DFT results

Calculations on BaGe7N10 (Pc) with a fit to the RPA's screening (on r²SCAN's bands) yield an inverse screening length μ of 1.33 Å⁻¹. In the lab, V2O5 (Pmmn) shows a static permittivity of 14. Calculations on orthorhombic V2O5 (Pmmn) with DFT (r2SCAN) yield an εs of 16.6. Calculations on orthorhombic Tm5Pt2Te2 (Cmcm) (temperature: 300) with Boltzmann equation in r²SCAN yield a mean phonon Γ/ω (r2SCAN, 300 K) of 1.9 % and a r2SCAN BTE coherent share of κ_lat at 300 K of 12.24 %. With DFT (r2SCAN), we obtain for monoclinic Sr2ZnWO6 (P21/c) an incompressibility of 151 GPa. With DFT (r2SCAN), we obtain for tetragonal AgMg2GaS4 (I-42m) a mass density of 3.33 g/cm3, an energy above the lowest-energy combination of other phases of 12 meV atom⁻¹ and a cohesive energy of 3.76 eV per atom. With hybrid DFT (HSE06), we obtain for monoclinic HfMoSb4 (Cm) a calculated energy band gap of 0.00 eV. Calculations on orthorhombic Sb3O7F (Cmmm) with r²SCAN+rVV10 yield a mass density of 6.34 g/cm3, an energy above the lowest-energy combination of other phases of 42 meV atom⁻¹ and a cohesive energy of 4.22 eV per atom. With DFT (r2SCAN), we obtain for trigonal Ni2In3 (P-3m1) a line resistivity at 8 nm linewidth and 300 K (square cross-section, r2SCAN with any spin-orbit coupling correction) of 20.3 μΩ-cm, a Drude relaxation time at 300 K (r2SCAN, with any spin-orbit correction) of 25.5 fs, a phonon contribution to the resistivity at 77 K from Ziman's formula with the r2SCAN functional and any spin-orbit coupling (SOC) correction of 1.21 μΩ-cm, a plasma frequency ωp (r²SCAN, with any spin-orbit correction) of 5.18 eV, a phonon-limited temperature coefficient of resistivity α (300 K) of 0.356 % per K and a ρ_max/ρ_min over directions (r2SCAN, SOC-corrected where applicable) of 1.48.